{"formula": "GaIn₃Sb₃P", "sg": "Pm", "xc": "WC", "remark": "doubtful: it includes the strain energy of another functional's geometry", "In₃GaSb₄–In₃GaP₄ mixing energy (Amm2 endmembers as reference) [meV per atom]": 39.16}